DFT results

Compound	Space group	Case	Theory	Remark	Result
Sb2S3	P21/m, no. 11	-	HSE06+D3(BJ)	doubtful	mean electron mass 0.30 electron masses
PbBaAsCl	Pmm2, no. 25	cell parameters taken from BaPbPCl	rVV10	doubtful	mean Fermi velocity 4.000 10⁵ m/s
CaLa2IrO6	R-3	-	PBEsol	-	volume 13.5 Å³ per atom
Cu4AlGa	Pmmm	-	HSE06	-	density of states within about 0.4 eV of the Fermi level 0.189 states/eV per atom
Ba4SnGeBi4	Cm, no. 8	-	optPBE-vdW	-	volume 39.3 Å³ per atom
Pb2Lu2O5	P4/mmm	-	SOGGA	doubtful: the cell is unstable against strain in DFT	elastic constant C11 112.8 GPa; elastic constant C12 196.1 GPa; elastic constant C13 77.66 GPa; elastic constant C33 130.0 GPa; elastic constant C44 22.22 GPa
CaSbO3	C2/m, no. 12	cell parameters taken from SrSbO3	HSE06	-	bulk modulus 112 GPa
GaCr4Mo	F-43m, no. 216	-	r2SCAN	-	energy of formation 0.22 eV per atom
Zn2InSb2	I4/mmm	-	LDA	-	volume 23.3 Å³ per atom
rock-salt TaC	-	-3.6% (111) biaxial strain, out-of-plane dimension fixed	AM05	-	density of states within about 0.2 eV of the Fermi level 0.287 states/eV per atom; mean Fermi velocity 10.09 10⁵ m/s
Ni4Pt4CoFe	P4mm, no. 99	-	HSE06	-	calculated band gap 0.00 eV
TiRb2BrCl5	I4mm, no. 107	+2.25% uniaxial deformation along [110]	HSE06+BSE	-	binding energy of the lowest direct exciton 1.831 eV; energy of the lowest bright exciton 1.656 eV
PdCs2IClBr2	Pm, no. 6	-	PET-OMat-S (machine-learned potential)	without LO-TO splitting	top optical phonon 280 cm⁻¹
PdPt2Se6	P-31m, no. 162	P-31m-type order, 33% pairs of dissimilar atoms	MACE-MPA-0 (machine-learned potential)	doubtful: it includes the strain energy of another functional's geometry	energy relative to the P-31m order with 67% unlike pairs 3.790 meV/atom
Al3RhIr2Zr3	P-62m, no. 189	-	HSE06	-	calculated band gap 0.00 eV
KTlC2O6	R-3	-	mBJ	doubtful	hole mass (harmonic mean over directions) 3.917 m_e
AlBN2	Aem2, no. 39	-	LDA	-	hole mass (harmonic mean over directions) 0.985 m_e
CdZnCu2Pt4Sc8	P2/m, no. 10	-	r2SCAN+SOC	-	density of states within about 0.4 eV of the Fermi level 0.566 states/eV per atom
Al2Ni	C2/m, no. 12	biaxial ε∥ = -1.5%, (100) plane	r2SCAN	-	lattice constant a 13.46 Å; lattice constant b 2.738 Å; lattice constant c 4.393 Å; density 4.800 g/cm³; mean distance to the nearest neighbour 2.486 Å; shortest distance from Ni to its first shell of neighbours 2.457 Å
Ni12Zr2Si7	P-3, no. 147	-3.6% (11-20) biaxial strain, out-of-plane dimension fixed	HSE06	-	calculated band gap 0.00 eV
Ag2Pd9Cr	P4/mmm, no. 123	ferromagnetic (001) planes stacked antiferromagnetically	r2SCAN	-	volume 15.3 Å³ per atom
Zn4S3Te	R3m	-	PET-MAD-S 1.6 (machine-learned potential)	-	volume 21.7 Å³ per atom
LaZnGe	P63/mmc	-	r2SCAN	-	elastic constant C33 122.3 GPa; elastic constant C44 56.81 GPa; Poisson's ratio (Hill average) 0.199; longitudinal speed of sound in a polycrystal 4.840 km/s; transverse speed of sound in a polycrystal 2.968 km/s; elastic Debye temperature 342.3 K
CuIr3Ti2Si4	P-4m2, no. 115	-	HSE06	-	density of states within about 0.2 eV of the Fermi level 0.420 states/eV per atom; shear modulus (Hill average) 59.20 GPa; Young's modulus (Hill average) 161.1 GPa; elastic constant C11 226.4 GPa; elastic constant C12 181.8 GPa; elastic constant C13 142.4 GPa